Computed values

Q: What does DFT (r2SCAN) give for bismuth-doped SiGe (F-43m) with a dopant concentration of 7.3×10²⁰ atoms/cm³ (3.12% of the silicon replaced) (ordered alloy, neutral dopants in a periodic supercell, undoped r2SCAN lattice parameters, without SOC) (remark: the same calculation in HSE06 missed its lab check; the Fermi level is uncertain)?
A: The Fermi level position with respect to the valence band edge (E_F − E_v) is 0.933 eV.

Q: What does DFT (r2SCAN) give for Ga-site-doped InGaZnO4 (R3m, Ta/(Ta + Ga) = 6.25 at.%, N_Ta = 7.7×10²⁰ cm⁻³) (crystalline, Ga and Zn in distinct layers, ordered neutral dopants, lattice constants fixed at pristine r2SCAN values, SOC neglected) (remark: the same calculation in HSE06 missed its lab check)?
A: The Fermi level position with respect to the valence band edge (E_F − E_v) is 3.146 eV, the absorption-edge blueshift is 1.425 eV, the optical effective mass of electrons m*_opt is 0.510 mₑ and the unscreened Drude plasma energy is 2.04 eV.

Q: What does DFT (r2SCAN) give for O-site-doped InGaZnO4 (R3m, H/(H + O) = 1.56 at.%, N_H = 7.7×10²⁰ cm⁻³) (crystal with Ga and Zn in separate layers, periodic array of neutral dopants, site beside 1 Ga and 3 Zn, at the undoped r2SCAN lattice, no spin-orbit coupling) (remark: the same calculation in HSE06 missed its lab check; the Fermi level is uncertain)?
A: The Fermi level position with respect to the valence band edge (E_F − E_v) is 2.779 eV and the absorption-edge blueshift is 1.038 eV.

Task: estimate the DFT (r2SCAN) result for selenium-doped InAs (F-43m) with a dopant concentration of 5.6×10²⁰ atoms/cm³ (3.12% of the arsenic replaced) (ordered doping with neutral centers, lattice parameters constrained to undoped r2SCAN+rVV10 values, excluding spin-orbit coupling) (remark: the same calculation in HSE06 missed its lab check; the sampled k-points may miss some valleys).
Answer: Fermi level position with respect to the valence band edge (E_F − E_v) 1.438 eV, absorption-edge blueshift 1.422 eV, optical effective mass of electrons m*_opt 0.240 mₑ and unscreened Drude plasma energy 1.79 eV

Q: What does TASK on r²SCAN geometries give for F-doped β-Ga2O3 (C2/m, 1.67% of O sites substituted, 9.5×10²⁰ cm⁻³) (r2SCAN cell dimensions of the dopant-free crystal, periodic neutral dopants, site 3-fold coordinated by Ga (1 of these tetrahedral), local point group m, spin-orbit effects excluded) (remark: the same calculation in HSE06 missed its lab check; another form is close in energy, and other methods may prefer it)?
A: The Fermi level position with respect to the valence band edge (E_F − E_v) is 4.947 eV, the absorption-edge blueshift is 0.899 eV, the optical effective mass of electrons m*_opt is 0.440 mₑ and the unscreened Drude plasma energy is 1.73 eV.

Task: estimate the HSE06 on r²SCAN geometries result for 3C-SiC:P (F-43m, 1.56% of Si sites, [P] = 7.6×10²⁰ cm⁻³) (periodic dopants in charge state q = 0, undoped lattice parameters from r2SCAN, w/o SOC) (remark: this method missed its lab check).
Answer: Fermi level position with respect to the valence band edge (E_F − E_v) 2.613 eV, optical effective mass of electrons m*_opt 0.335 mₑ and unscreened Drude plasma energy 1.76 eV

Task: estimate the DFT (r2SCAN) result for GaN:Sn (P6_3mc, N_Sn = 9.2×10²⁰ cm⁻³, substitutional on 2.08% of the Ga sublattice) (periodic dopants in charge state q = 0, undoped lattice parameters from r2SCAN, w/o SOC) (remark: the same calculation in HSE06 missed its lab check).
Answer: Fermi level position with respect to the valence band edge (E_F − E_v) 3.336 eV, absorption-edge blueshift 1.167 eV, optical effective mass of electrons m*_opt 0.443 mₑ and unscreened Drude plasma energy 1.69 eV

Q: What does DFT (r2SCAN) give for P63mc ZnO containing 2.6×10²¹ cm⁻³ of In_Zn substitutional defects (6.25% of Zn sites) (periodic dopants in charge state q = 0, undoped lattice parameters from r2SCAN, w/o SOC) (remark: the same calculation in HSE06 missed its lab check; the Fermi level is uncertain)?
A: The Fermi level position with respect to the valence band edge (E_F − E_v) is 2.642 eV and the absorption-edge blueshift is 1.639 eV.

Task: estimate the DFT (r2SCAN) result for SnO2 (P42/mnm) with W on 3.12% of the Sn sites (8.6×10²⁰ cm⁻³) (periodic array of neutral dopants, at the undoped r2SCAN lattice, no spin-orbit coupling) (remark: the same calculation in HSE06 missed its lab check; the Fermi level is uncertain).
Answer: Fermi level position with respect to the valence band edge (E_F − E_v) 2.939 eV and absorption-edge blueshift 1.316 eV

Task: estimate the HSE06 on r²SCAN geometries result for As-doped 4H-SiC (P6₃mc, 3.0×10²¹ cm⁻³, 6.25% of Si sites substituted) (neutral dopants periodically arranged on quasi-cubic sites (4 C neighbors, symmetry 3m), undoped lattice constants from r2SCAN, SOC omitted) (remark: this method missed its lab check; another form is close in energy, and other methods may prefer it; the Fermi level is uncertain).
Answer: Fermi level position with respect to the valence band edge (E_F − E_v) 3.438 eV

Task: estimate the DFT (r2SCAN) result for β-phase Ga2O3 (C2/m) at a doping level of 3.2×10²¹ cm⁻³ (Ta substituting for 8.33% of the Ga atoms) (periodically repeated neutral dopants, site with 6 O neighbors, r2SCAN lattice constants of the pristine host, no SOC) (remark: the same calculation in HSE06 missed its lab check; the band is ill-defined, so it's taken as rigid; dopant states pin the Fermi level, so the carrier count is an estimate).
Answer: Fermi level position with respect to the valence band edge (E_F − E_v) 4.736 eV and absorption-edge blueshift 1.777 eV

Q: What does LAK on r²SCAN geometries give for Nb-doped InGaZnO4 (R3m, 11.1% of Zn sites substituted, 1.4×10²¹ cm⁻³) (crystalline, Ga and Zn in distinct layers, ordered neutral dopants, lattice constants fixed at pristine r2SCAN values, SOC neglected) (remark: the same calculation in HSE06 missed its lab check; the Fermi level is uncertain)?
A: The Fermi level position with respect to the valence band edge (E_F − E_v) is 3.491 eV and the absorption-edge blueshift is 1.522 eV.

Task: estimate the LAK on r²SCAN geometries result for ZnO:Ti (P6_3mc, N_Ti = 8.8×10²⁰ cm⁻³, substitutional on 2.08% of the Zn sublattice) (periodic dopants in charge state q = 0, undoped lattice parameters from r2SCAN, w/o SOC) (remark: the same calculation in HSE06 missed its lab check; the Fermi level is uncertain).
Answer: Fermi level position with respect to the valence band edge (E_F − E_v) 2.852 eV and absorption-edge blueshift 1.568 eV

Task: estimate the TASK on r²SCAN geometries result for Sb-doped InGaZnO4 (R3m, 11.1% of Zn sites substituted, 1.4×10²¹ cm⁻³) (crystalline, Ga and Zn in distinct layers, ordered neutral dopants, lattice constants fixed at pristine r2SCAN values, SOC neglected) (remark: the same calculation in HSE06 missed its lab check).
Answer: Fermi level position with respect to the valence band edge (E_F − E_v) 4.100 eV, absorption-edge blueshift 1.444 eV, optical effective mass of electrons m*_opt 0.521 mₑ and unscreened Drude plasma energy 1.90 eV

Q: What does DFT (r2SCAN) give for P-substituted Si3Ge (P-4m2 host, 3.12% P occupancy of the Ge sites, 3.8×10²⁰ dopants per cm³) (ordered alloy, neutral dopants in a periodic supercell, undoped r2SCAN lattice parameters, without SOC) (remark: the same calculation in HSE06 missed its lab check; the sampled k-points may miss some valleys)?
A: The Fermi level position with respect to the valence band edge (E_F − E_v) is 0.811 eV, the optical effective mass of electrons m*_opt is 0.438 mₑ and the unscreened Drude plasma energy is 1.09 eV.

Task: estimate the TASK on r²SCAN geometries result for In2O3:F (Ia-3, 4.17% of O sites, [F] = 1.9×10²¹ cm⁻³) (periodic dopants in charge state q = 0, undoped lattice parameters from r2SCAN, w/o SOC) (remark: the same calculation in HSE06 missed its lab check).
Answer: Fermi level position with respect to the valence band edge (E_F − E_v) 4.128 eV, absorption-edge blueshift 1.492 eV, optical effective mass of electrons m*_opt 0.461 mₑ and unscreened Drude plasma energy 2.39 eV

Task: estimate the DFT (r2SCAN) result for SnO2:Ta (P42/mnm, 6.25% of the Sn sublattice, [Ta] = 1.7×10²¹ cm⁻³) (periodic dopants in charge state q = 0, undoped lattice parameters from r2SCAN, w/o SOC) (remark: the same calculation in HSE06 missed its lab check; the Fermi level is uncertain).
Answer: Fermi level position with respect to the valence band edge (E_F − E_v) 3.390 eV and absorption-edge blueshift 1.840 eV

Task: estimate the DFT (r2SCAN) result for P63mc ZnO containing 2.6×10²¹ cm⁻³ of Zr_Zn substitutional defects (6.25% of Zn sites) (periodic dopants in charge state q = 0, undoped lattice parameters from r2SCAN, w/o SOC) (remark: the same calculation in HSE06 missed its lab check).
Answer: Fermi level position with respect to the valence band edge (E_F − E_v) 3.356 eV, absorption-edge blueshift 2.469 eV, optical effective mass of electrons m*_opt 0.740 mₑ and unscreened Drude plasma energy 3.14 eV

Q: What does DFT (r2SCAN) give for Nb-doped InGaZnO4 (R3m, 11.1% of In sites substituted, 1.4×10²¹ cm⁻³) (crystalline, Ga and Zn in distinct layers, ordered neutral dopants, lattice constants fixed at pristine r2SCAN values, dopant site symmetry m, SOC neglected) (remark: the same calculation in HSE06 missed its lab check; another form is close in energy, and other methods may prefer it)?
A: The Fermi level position with respect to the valence band edge (E_F − E_v) is 3.038 eV and the absorption-edge blueshift is 1.299 eV.

Task: estimate the LAK on r²SCAN geometries result for ZnO (P63mc) with Br on 6.25% of the O sites (2.6×10²¹ cm⁻³) (periodic array of neutral dopants, at the undoped r2SCAN lattice, no spin-orbit coupling) (remark: the same calculation in HSE06 missed its lab check; the Fermi level is uncertain).
Answer: Fermi level position with respect to the valence band edge (E_F − E_v) 3.113 eV and absorption-edge blueshift 1.876 eV

Task: estimate the TASK on r²SCAN geometries result for In-site-doped InGaZnO4 (R3m, Zr/(Zr + In) = 6.25 at.%, N_Zr = 7.7×10²⁰ cm⁻³) (crystalline, Ga and Zn in distinct layers, ordered neutral dopants, lattice constants fixed at pristine r2SCAN values, SOC neglected) (remark: the same calculation in HSE06 missed its lab check).
Answer: Fermi level position with respect to the valence band edge (E_F − E_v) 3.587 eV, absorption-edge blueshift 0.919 eV, optical effective mass of electrons m*_opt 0.403 mₑ and unscreened Drude plasma energy 1.62 eV

Q: What does TASK on r²SCAN geometries give for 3C-SiC (F-43m) with Sb on 6.25% of the Si sites (3.0×10²¹ cm⁻³) (periodic array of neutral dopants, at the undoped r2SCAN lattice, no spin-orbit coupling) (remark: the same calculation in HSE06 missed its lab check)?
A: The Fermi level position with respect to the valence band edge (E_F − E_v) is 2.911 eV, the optical effective mass of electrons m*_opt is 0.388 mₑ and the unscreened Drude plasma energy is 3.28 eV.

Task: estimate the DFT (r2SCAN) result for SnO2:Br (P42/mnm, 2.08% of the O sublattice, [Br] = 1.1×10²¹ cm⁻³) (periodic array of neutral dopants, at the undoped r2SCAN lattice, site symmetry m, no spin-orbit coupling) (remark: the same calculation in HSE06 missed its lab check; another form is close in energy, and other methods may prefer it).
Answer: Fermi level position with respect to the valence band edge (E_F − E_v) 3.097 eV, absorption-edge blueshift 1.503 eV, optical effective mass of electrons m*_opt 0.407 mₑ and unscreened Drude plasma energy 1.97 eV

Task: estimate the LAK on r²SCAN geometries result for P63mc ZnO containing 1.2×10²¹ cm⁻³ of Si_Zn substitutional defects (2.78% of Zn sites) (periodic dopants in charge state q = 0, undoped lattice parameters from r2SCAN, w/o SOC) (remark: the same calculation in HSE06 missed its lab check).
Answer: Fermi level position with respect to the valence band edge (E_F − E_v) 2.993 eV, absorption-edge blueshift 1.740 eV, optical effective mass of electrons m*_opt 0.569 mₑ and unscreened Drude plasma energy 2.39 eV